Calculated properties

* rutile TiO2 (P42/mnm), vacancy of Ti, charge -3, spin 1/2, about C1 symmetry, nucleus: O with 3 Ti at 1.93 to 2.01 Å, 2.66 Å from the atom with the most spin: hybrid DFT (HSE06) (remark: this charge is never the stable one) isotropic ¹⁷O hyperfine coupling a -4.71 MHz, axial ¹⁷O hyperfine coupling b (A∥ = a + 2b) -3.60 MHz, net spin on the atom (in its Voronoi cell) 0.019 electrons, net s spin on the atom (in its PAW sphere) 0.001 electrons, net p spin on the atom (in its PAW sphere) 0.017 electrons
* pair of neutral Kr and Zr atoms in vacuum, lowest-energy electronic solution found, head-on encounter, energy as ECM: scalar-relativistic PBE0 (remark: not checked against measurements) distance of closest approach (at 1000 eV) 0.633 Å, distance of closest approach (at 3000 eV) 0.4542 Å